First-principles data

compound	space group	theory	total magnetic moment per atom [Bohr magnetons per atom]
Nb-Os-Co-Cu compound NbOsCo3Cu3	#115	GGA-PBEsol	0.38